trigonal CuNi (space group P-3m1), superlattice, 4/4 stacking by DFT-r2SCAN -> DOS near E_F (about ±0.4 eV) 0.873 states/eV per atom, spin polarization around the Fermi energy -64.44 %, largest local spin magnetic moment μ_spin 0.762 Bohr magnetons
rutile TiO2 (space group P4_2/mnm) by DFT-r2SCAN (remark: doubtful: two programs disagree under PBEsol) -> reflectance R at λ = 589 nm 23.80 %, optical constant n at 589 nm 2.905, imaginary refractive index (193 nm) 1.096; vs experimental value: refractive index 2.6 (rutile, single crystal, at 1000 nm)
tetragonal TaVIr2 (space group P4/mmm), superlattice, 3/3 stacking by SOGGA -> DOS near E_F (about ±0.4 eV) 0.923 states/eV per atom
orthorhombic Mg2Pd3Au3 (space group Pmm2), superlattice, 1/1 stacking by EAM (force field) -> average volume per atom 17.0 Å³ per atom
monoclinic La2Ni4InPb (space group P2/m), superlattice, 2/2 stacking by DFT-r2SCAN -> ρ 8.725 g/cm^3, nearest-neighbor distance averaged over all atoms 2.602 Å, lattice constant a 7.257 Å, length of lattice vector b 4.112 Å, length of lattice vector c 10.64 Å, conventional unit-cell parameter β 90.45 °
tetragonal ordered Ta0.5Nb0.5MnNi2 (space group P4/nmm), superlattice, 2/2 stacking by PET-OMat-S (machine-learned potential) -> enthalpy of formation -0.18 eV atom⁻¹
hexagonal Cu2SnSb (space group P-6m2) by MS2 (remark: doubtful: it includes the strain energy of another functional's geometry) -> enthalpy of formation -0.06 eV atom⁻¹
monoclinic MgZn3Hg2S2Se4 (space group Cm) by DFT-PBEsol -> computed energy band gap 0.49 eV
tetragonal GdLuTi4Ir4 (space group P4/mmm), superlattice, 1/1 stacking by MACE-MPA-0 (machine-learned potential) -> average volume per atom 19.4 Å³ per atom
cubic LiPd2 (space group Fd-3m) by DFT-r2SCAN -> DOS near E_F (about ±0.4 eV) 0.441 states/eV per atom
SrSbO2Cl (space group P21/m) by DFT-r2SCAN -> electron effective mass 0.94 m_0
V5Cu (space group P4/mmm) by DFT-HSE06 -> DOS near E_F (about ±0.4 eV) 0.890 states/eV per atom
monoclinic Nb2S3 (space group P2_1/m) by DFT-PBEsol -> enthalpy of formation -1.21 eV atom⁻¹
GaTeSiAs, nanosheet, 180°-twisted bilayer, Te-on-As stacking by HSE12 -> computed energy band gap 1.67 eV
orthorhombic NbNiPd (space group Pmmn), superlattice, 2/2 stacking by DFT-r2SCAN -> average volume per atom 14.3 Å³ per atom
hexagonal GdCuSi (space group P6_3/mmc) by PBEsol+SOC -> DOS near E_F (about ±0.4 eV) 0.491 states/eV per atom, largest local spin magnetic moment μ_spin 6.771 Bohr magnetons, maximum magnitude of the site-projected orbital moment 0.036 Bohr magnetons